ordered CoNiSi0.5Ge0.5 [Pm, #6], uniaxial [001] strain of +1.5% by GGA-PBE → V/N 11.4 A^3/atom
In2PI [P3m1, #156], P = 3 GPa by PBE+D3(BJ) → (V − V0)/V0 -8.646 %
PdLi2H4 [I4/mmm, #139], biaxially strained by +3% in the (001) plane by GGA-PBE → frequency of the lowest Γ-point optical mode (negative values denote imaginary frequencies) 132.8 cm-1, orientationally averaged electronic relative permittivity εr,∞ 4.592
TlCl (thallium chloride) [Fm-3m, #225], ε = +2.25% along [001], all other strain components zero by GGA-PBE (remark: without LO-TO splitting) → highest optical phonon frequency at Γ 60 cm-1; vs measured: unstrained TlCl (CsCl type, Pm-3m): zone-centre TO phonon 63.7 cm⁻¹
VTi2S2Se4 [P3m1, #156], uniaxial [1-100] strain of +0.75% by PBE+D3(BJ) → unit-cell edge length a 3.409 Å, c-axis length 17.23 Å, volumetric mass density 5.063 g/cm3, avg. NN distance rNN 2.462 Å, minimum first-shell coordination distance d_min of Ti 2.397 Å, longest center-to-vertex distance in the Ti coordination polyhedron 2.551 Å
GaAlPSb [Pmm2], +1% biaxial strain in the (010) plane by r2SCAN meta-GGA → V/N 24.9 A^3/atom
Cr2YRbO6 [P4/mmm, #123], uniaxial [100] strain of -3.6% by RPBE → total DOS at the Fermi energy 0.483 states/eV per atom, spin polarisation near the Fermi level 100 %, largest local magnetic moment (spin contribution) 1.901 Bohr magnetons
NbAs (niobium arsenide) [I4_1md, #109] by r2SCAN meta-GGA → polycrystalline shear modulus in the Voigt-Reuss-Hill approximation 94.91 GPa, aggregate Young's modulus Y (VRH) 240.6 GPa, elastic constant C11 290.2 GPa, elastic constant C12 143.3 GPa, elastic constant C13 115.8 GPa, elastic constant C33 236.3 GPa
ordered Ta0.5Nb0.5P [Imm2, #44] by GGA-PBE → unit-cell edge length a 3.333 Å, b lattice parameter 3.347 Å, c-axis length 11.42 Å, volumetric mass density 8.752 g/cm3, avg. NN distance rNN 2.536 Å, minimum first-shell coordination distance d_min of Ta 2.536 Å
Mo2WNbSe8 [P3m1, #156], P = 2 GPa by DFT-LDA → density of electronic states g(E) within roughly 0.4 eV on either side of the Fermi level 0.212 states/eV per atom
ordered Mg0.5Zn0.5O [P3m1, #156], P3m1-ordered, unlike-pair fraction 17% by MACE-MPA-0+D3(BJ) (machine-learned potential) → formation energy per atom -2.21 eV/atom
ordered Si0.5Ge0.5 [Pm, #6] by DFT-LDA → computed minimum direct energy gap 0.285 eV
PdCoFe2 [Pmmm, #47], biaxially strained by -1.5% in the (010) plane by GGA-PBEsol → V/N 12.1 A^3/atom
ZnHfO3 [R3c], -1% biaxial strain in the (11-20) plane by GGA-PBE → strain energy 2.243 meV/atom, ⟨σ∥⟩ (tension positive) -2.818 GPa
RuZrN2 [P4/mmm, #123], fixed ZrCrN2 cell by GGA-PBEsol → avg. NN distance rNN 2.177 Å, avg. NN distance at the Ru site (6 neighbors) 2.192 Å
TaY3O7 [C222_1, #20] by GGA-PBEsol → hole effective mass mh* harmonically averaged over directions 1.837 mₑ